Calculated properties

Ba3 O4 Pd1 (I4/mmm)
functional: DFT (PBEsol)
bulk modulus: 90 GPa

cadmoselite (CdSe)
functional: B3PW91
calculated band gap: 1.66 eV
measured: band gap = 1.74 eV (hexagonal)